{"compound": "Hf2Zr2P4I3Cl", "system": "2D slab", "method": "GGA-PBEsol", "mixing energy relative to isostructural HfZrP2Cl2 and HfZrP2I2 sheets [meV atom⁻¹]": 2.487}